First-principles data

At the DFT (r2SCAN) level, w-Al0.67Sc0.33N:Ga with Ga at 16.7% of cation sites ((0001) film at -1% biaxial strain, one quasi-random Al24Sc16Ga8N48 cell) (remark: the same calculation in r2SCAN+rVV10 missed its lab check) shows a thickness-extensional coupling factor squared, k_t² of 11.6 %. According to CCSD(T)//ωB97X-D3(BJ), the capture of a free electron by vapor-phase TaCl2(NH2) with dissociation to TaCl2⁻ + NH2 (remark: not checked against measurements; a ground state's spin is unsure) has a reaction threshold energy from thermochemistry at 0 K of 2.77 eV. At the RPBE on r2SCAN geometries level, Ta migration by the vacancy mechanism in WSi2 (space group I4/mmm) (on W's site, paired with a vacancy of W) (remark: the same calculation in r2SCAN missed its lab check; may not be converged with the cell's size; a structure wasn't relaxed in its final electronic state; an upper bound) shows an activation energy of diffusion at a fixed vacancy concentration of 6.60 eV. According to rev-vdW-DF2, the elementary step Ta(NH3)I2* → Ta(NH2)I2* + H* on the N-terminated (10-11) surface of ε-phase TaN (remark: the barrier may be too low, as DFT didn't follow the whole path; the barrier may be far too high, as the path may not begin at the reactant's lowest pose) has a TS N···H distance (bond cleavage) of 1.42 Å, an imaginary frequency of the transition state (magnitude, rigid slab) of 1266 cm⁻¹, a net Bader charge of the adsorbate at the transition state of -0.22 e and a zero-point vibrational energy correction to the forward reaction barrier of -0.17 eV.